First-principles data

1. Ca6SeS5 in C2/m: r2SCAN (remark: doubtful) m_e* 0.42 m₀
2. V3Pd6Zn2Cd in Cmmm: SevenNet-0 (machine-learned potential) E_form -0.31 eV per atom
3. AlGaV2O8 in Cm: HSE12 incompressibility 157 GPa
4. NaLiCdTiO4 in I-4, -1.5% biaxial strain in the (001) plane: r2SCAN (remark: without LO-TO splitting) highest phonon wavenumber at q = 0 (without LO–TO splitting) 739 cm^-1